Ba3CaMg4 (P4/mmm) was studied in r²SCAN, where its a equals 4.271 Å and its unit cell dimension c equals 17.15 Å.

CaAgTeI (C2/m) was studied in r2SCAN+D3(BJ), where its a equals 7.843 Å, its unit cell dimension b equals 4.529 Å, its unit cell dimension c equals 14.74 Å, its mass per unit volume equals 5.188 g/cm3, its ⟨d_NN⟩ equals 2.987 Å and its mean interatomic distance between iodine and its 3 nearest neighbouring atoms equals 3.140 Å.

Tl3In2I5 (C2/m) was studied in r²SCAN, where its a equals 16.47 Å, its unit cell dimension b equals 4.966 Å and its unit cell dimension c equals 12.16 Å.

Within r²SCAN, Ag substituting for Pd (site 2 of 2) in YPd4P2 (C2/m) (1 in 16) is found to have an a of 4.116 Å, a unit cell dimension b of 13.25 Å, a unit cell dimension c of 4.127 Å, an average distance from the impurity site to the 2 nearest atoms of 2.536 Å and an atomic volume change ΔΩ/Ω_0 of 0.682 %.